DFT results

| compound | functional | remark | result | expt. |
|---|---|---|---|---|
| Ni2Si on a Si(110) substrate, with segregated Sb | r²SCAN with HSE06 band edges | this method failed its lab check | n-type barrier height 0.27 eV; p-type barrier height 0.85 eV | - |
| Pm-3n W(100) on I-42d SiO2(110) | r²SCAN+rVV10 with HSE06 band edges | this method failed a lab check: a barrier's change between two metals on one substrate | n-type barrier height 2.84 eV; p-type barrier height 4.99 eV | W on SiO2 (amorphous): Schottky barrier for electrons 3.6 eV (film, 300 K, photoelectric threshold, metal into oxide, internal photoemission) |
| Pd on an AlAs(001) substrate | r²SCAN with HSE06 band edges | this method failed a lab check: a barrier's change between two contacts on one III–V crystal; this method failed a lab check: a barrier's change between two nitrides or other such compounds on Si or Ge | n-type barrier height 0.97 eV; p-type barrier height 1.02 eV | Pd on AlAs: Schottky barrier for electrons 1 eV (300 K, n-type, highest reported value) |
| Ta(110)/1L MoTe2 | r²SCAN+rVV10 with HSE06 band edges | this method failed a lab check: a barrier's change between two contacts, against spectra | n-type barrier height 0.674 eV; p-type barrier height 0.702 eV | - |
| ScCo on BP(001) | r²SCAN with HSE06 band edges | this method failed its lab check | n-type barrier height 0.34 eV; p-type barrier height 1.61 eV | - |
| TiN(001)/BeO(11−20) | r²SCAN+rVV10 with HSE06 band edges | - | n-type barrier height 3.76 eV | - |
| film of cubic Ir(111) on orthorhombic Li2PdO2(001) | r²SCAN+rVV10 with HSE06 band edges | this method failed a lab check: a barrier's change between two metals on one substrate | n-type barrier height 1.63 eV; p-type barrier height 1.62 eV | - |
| film of α2-Ti3Al(0001) on tetragonal InGaP2(100) [zincblende (110)] | r²SCAN+rVV10 with HSE06 band edges | this method failed a lab check: a barrier's change between two metals on one substrate | n-type barrier height 0.65 eV; p-type barrier height 1.13 eV | - |